Cu–Y pair (neutral atoms, isolated), collision treated classically, repulsive wall only, lowest state found, as a function of relative translational energy by scalar-relativistic LDA (remark: not checked against measurements) → momentum transfer cross-section σmt at a collision energy of 100 eV 3.80 Å², momentum transfer cross-section σmt at a collision energy of 300 eV 2.40 Å², momentum transfer cross-section σmt at a collision energy of 1000 eV 1.37 Å², momentum transfer cross-section σmt at a collision energy of 3000 eV 0.724 Å²
Zr–In pair (neutral atoms, isolated), collision treated classically, repulsive wall only, lowest state found, as a function of relative translational energy by scalar-relativistic ωB97M-V (remark: not checked against measurements) → momentum transfer cross-section σmt at a collision energy of 100 eV 5.25 Å², momentum transfer cross-section σmt at a collision energy of 300 eV 3.26 Å², momentum transfer cross-section σmt at a collision energy of 1000 eV 1.83 Å², momentum transfer cross-section σmt at a collision energy of 3000 eV 0.982 Å²
Cl–Co pair (neutral atoms, isolated), collision treated classically, repulsive wall only, lowest state found, as a function of relative translational energy by scalar-relativistic LDA (remark: not checked against measurements) → momentum transfer cross-section σmt at a collision energy of 100 eV 2.86 Å², momentum transfer cross-section σmt at a collision energy of 300 eV 1.75 Å², momentum transfer cross-section σmt at a collision energy of 1000 eV 0.929 Å², momentum transfer cross-section σmt at a collision energy of 3000 eV 0.439 Å²
Mo–Ru pair (neutral atoms, isolated), collision treated classically, repulsive wall only, lowest state found, as a function of relative translational energy by scalar-relativistic ωB97M-V (remark: not checked against measurements) → momentum transfer cross-section σmt at a collision energy of 100 eV 4.38 Å², momentum transfer cross-section σmt at a collision energy of 300 eV 2.97 Å², momentum transfer cross-section σmt at a collision energy of 1000 eV 1.76 Å², momentum transfer cross-section σmt at a collision energy of 3000 eV 0.942 Å²
Mg–Te pair (neutral atoms, isolated), collision treated classically, repulsive wall only, lowest state found, as a function of relative translational energy by scalar-relativistic PBE0 (remark: not checked against measurements) → momentum transfer cross-section σmt at a collision energy of 100 eV 3.83 Å², momentum transfer cross-section σmt at a collision energy of 300 eV 2.29 Å², momentum transfer cross-section σmt at a collision energy of 1000 eV 1.16 Å²
K–Mo pair (neutral atoms, isolated), collision treated classically, repulsive wall only, lowest state found, as a function of relative translational energy by scalar-relativistic Hartree-Fock (remark: not checked against measurements) → momentum transfer cross-section σmt at a collision energy of 100 eV 4.26 Å², momentum transfer cross-section σmt at a collision energy of 300 eV 2.50 Å², momentum transfer cross-section σmt at a collision energy of 1000 eV 1.29 Å², momentum transfer cross-section σmt at a collision energy of 3000 eV 0.623 Å²
Zn–Y pair (neutral atoms, isolated), collision treated classically, repulsive wall only, lowest state found, as a function of relative translational energy by scalar-relativistic PBE0 (remark: not checked against measurements) → momentum transfer cross-section σmt at a collision energy of 100 eV 4.11 Å², momentum transfer cross-section σmt at a collision energy of 300 eV 2.50 Å², momentum transfer cross-section σmt at a collision energy of 1000 eV 1.39 Å², momentum transfer cross-section σmt at a collision energy of 3000 eV 0.739 Å²
an isolated pair of neutral Y and La atoms, lowest electronic state found, classical scattering by the repulsive part of the potential, by centre-of-mass energy by scalar-relativistic LDA (remark: not checked against measurements) → momentum transfer cross-section σmt at a collision energy of 100 eV 5.58 Å², momentum transfer cross-section σmt at a collision energy of 300 eV 3.51 Å², momentum transfer cross-section σmt at a collision energy of 1000 eV 1.90 Å², momentum transfer cross-section σmt at a collision energy of 3000 eV 1.02 Å²
an isolated pair of neutral Pd and Bi atoms, lowest electronic state found, classical scattering by the repulsive part of the potential, by centre-of-mass energy by scalar-relativistic LDA (remark: not checked against measurements) → momentum transfer cross-section σmt at a collision energy of 100 eV 5.71 Å², momentum transfer cross-section σmt at a collision energy of 300 eV 3.80 Å², momentum transfer cross-section σmt at a collision energy of 1000 eV 2.19 Å², momentum transfer cross-section σmt at a collision energy of 3000 eV 1.23 Å²
an isolated pair of neutral I and W atoms, lowest electronic state found, classical scattering by the repulsive part of the potential, by centre-of-mass energy by scalar-relativistic MP2 (remark: not checked against measurements) → momentum transfer cross-section σmt at a collision energy of 100 eV 5.81 Å², momentum transfer cross-section σmt at a collision energy of 300 eV 3.75 Å², momentum transfer cross-section σmt at a collision energy of 1000 eV 2.13 Å²
Nb–Sn pair (neutral atoms, isolated), collision treated classically, repulsive wall only, lowest state found, as a function of relative translational energy by scalar-relativistic PBE0 (remark: not checked against measurements) → momentum transfer cross-section σmt at a collision energy of 100 eV 5.34 Å², momentum transfer cross-section σmt at a collision energy of 300 eV 3.34 Å², momentum transfer cross-section σmt at a collision energy of 1000 eV 1.86 Å², momentum transfer cross-section σmt at a collision energy of 3000 eV 1.01 Å²
Si–S pair (neutral atoms, isolated), collision treated classically, repulsive wall only, lowest state found, as a function of relative translational energy by scalar-relativistic MP2 (remark: not checked against measurements) → momentum transfer cross-section σmt at a collision energy of 100 eV 2.99 Å², momentum transfer cross-section σmt at a collision energy of 300 eV 1.59 Å², momentum transfer cross-section σmt at a collision energy of 1000 eV 0.724 Å²
In–Hf pair (neutral atoms, isolated), collision treated classically, repulsive wall only, lowest state found, as a function of relative translational energy by scalar-relativistic CCSD(T) (remark: not checked against measurements; less sure, as one determinant describes the pair poorly) → momentum transfer cross-section σmt at a collision energy of 100 eV 5.46 Å²
C–W pair (neutral atoms, isolated), collision treated classically, repulsive wall only, lowest state found, as a function of relative translational energy by scalar-relativistic PBE0 (remark: not checked against measurements) → momentum transfer cross-section σmt at a collision energy of 100 eV 2.57 Å², momentum transfer cross-section σmt at a collision energy of 300 eV 1.57 Å², momentum transfer cross-section σmt at a collision energy of 1000 eV 0.787 Å², momentum transfer cross-section σmt at a collision energy of 3000 eV 0.369 Å²
Co–Mo pair (neutral atoms, isolated), collision treated classically, repulsive wall only, lowest state found, as a function of relative translational energy by scalar-relativistic MP2 (remark: not checked against measurements; less sure, as one determinant describes the pair poorly; far from CCSD(T), as second order isn't enough) → momentum transfer cross-section σmt at a collision energy of 100 eV 3.56 Å², momentum transfer cross-section σmt at a collision energy of 300 eV 2.35 Å², momentum transfer cross-section σmt at a collision energy of 1000 eV 1.36 Å², momentum transfer cross-section σmt at a collision energy of 3000 eV 0.727 Å²
Kr–Rb pair (neutral atoms, isolated), collision treated classically, repulsive wall only, lowest state found, as a function of relative translational energy by scalar-relativistic ωB97M-V (remark: not checked against measurements) → momentum transfer cross-section σmt at a collision energy of 100 eV 5.32 Å², momentum transfer cross-section σmt at a collision energy of 300 eV 3.03 Å², momentum transfer cross-section σmt at a collision energy of 1000 eV 1.53 Å², momentum transfer cross-section σmt at a collision energy of 3000 eV 0.802 Å²
C–Nb pair (neutral atoms, isolated), collision treated classically, repulsive wall only, lowest state found, as a function of relative translational energy by scalar-relativistic ωB97M-V (remark: not checked against measurements) → momentum transfer cross-section σmt at a collision energy of 100 eV 2.42 Å², momentum transfer cross-section σmt at a collision energy of 300 eV 1.44 Å², momentum transfer cross-section σmt at a collision energy of 1000 eV 0.673 Å², momentum transfer cross-section σmt at a collision energy of 3000 eV 0.293 Å²
Li–Nb pair (neutral atoms, isolated), collision treated classically, repulsive wall only, lowest state found, as a function of relative translational energy by scalar-relativistic CCSD(T) (remark: not checked against measurements) → momentum transfer cross-section σmt at a collision energy of 100 eV 1.98 Å², momentum transfer cross-section σmt at a collision energy of 300 eV 1.02 Å², momentum transfer cross-section σmt at a collision energy of 1000 eV 0.438 Å², momentum transfer cross-section σmt at a collision energy of 3000 eV 0.163 Å²
K–Co pair (neutral atoms, isolated), collision treated classically, repulsive wall only, lowest state found, as a function of relative translational energy by scalar-relativistic ωB97M-V (remark: not checked against measurements) → momentum transfer cross-section σmt at a collision energy of 100 eV 3.00 Å², momentum transfer cross-section σmt at a collision energy of 300 eV 1.80 Å², momentum transfer cross-section σmt at a collision energy of 1000 eV 0.974 Å², momentum transfer cross-section σmt at a collision energy of 3000 eV 0.470 Å²
an isolated pair of neutral Y and Zr atoms, lowest electronic state found, classical scattering by the repulsive part of the potential, by centre-of-mass energy by scalar-relativistic PBE0 (remark: not checked against measurements) → momentum transfer cross-section σmt at a collision energy of 100 eV 4.88 Å², momentum transfer cross-section σmt at a collision energy of 300 eV 3.10 Å², momentum transfer cross-section σmt at a collision energy of 1000 eV 1.66 Å², momentum transfer cross-section σmt at a collision energy of 3000 eV 0.858 Å²
an isolated pair of neutral As and I atoms, lowest electronic state found, classical scattering by the repulsive part of the potential, by centre-of-mass energy by scalar-relativistic ωB97M-V (remark: not checked against measurements) → momentum transfer cross-section σmt at a collision energy of 100 eV 5.06 Å², momentum transfer cross-section σmt at a collision energy of 300 eV 3.13 Å², momentum transfer cross-section σmt at a collision energy of 1000 eV 1.73 Å², momentum transfer cross-section σmt at a collision energy of 3000 eV 0.904 Å²
Na + Na system (two neutral atoms in free space), collision treated classically, repulsive wall only, lowest state found, as a function of relative translational energy by scalar-relativistic ωB97M-V (remark: not checked against measurements) → momentum transfer cross-section σmt at a collision energy of 100 eV 2.30 Å², momentum transfer cross-section σmt at a collision energy of 300 eV 1.17 Å², momentum transfer cross-section σmt at a collision energy of 1000 eV 0.468 Å², momentum transfer cross-section σmt at a collision energy of 3000 eV 0.186 Å²
Ne–Zn pair (neutral atoms, isolated), collision treated classically, repulsive wall only, lowest state found, as a function of relative translational energy by scalar-relativistic Hartree-Fock (remark: not checked against measurements) → momentum transfer cross-section σmt at a collision energy of 100 eV 2.69 Å², momentum transfer cross-section σmt at a collision energy of 300 eV 1.54 Å², momentum transfer cross-section σmt at a collision energy of 1000 eV 0.721 Å², momentum transfer cross-section σmt at a collision energy of 3000 eV 0.330 Å²
an isolated pair of neutral Se and Kr atoms, lowest electronic state found, classical scattering by the repulsive part of the potential, by centre-of-mass energy by scalar-relativistic CCSD(T) (remark: not checked against measurements) → momentum transfer cross-section σmt at a collision energy of 100 eV 4.54 Å², momentum transfer cross-section σmt at a collision energy of 300 eV 2.74 Å², momentum transfer cross-section σmt at a collision energy of 1000 eV 1.45 Å²